When orthorhombic scandium nickel platinum selenide Sc2NiPtSe7 (space group Imma) is calculated with r²SCAN, the mean bond length at the Pt site for 6-fold coordination is 2.501 Å.
We ran r²SCAN on triclinic technetium palladium platinum oxide Tc2PdPtO8 (space group P-1) and found that its mean bond length at the Pt site for 6-fold coordination is 2.032 Å.
We ran r²SCAN on TiWCoPtSi4 (space group Cm) and found that its mean bond length at the Pt site for 6-fold coordination is 2.508 Å and its mean bond length at the Co site for 6-fold coordination is 2.377 Å.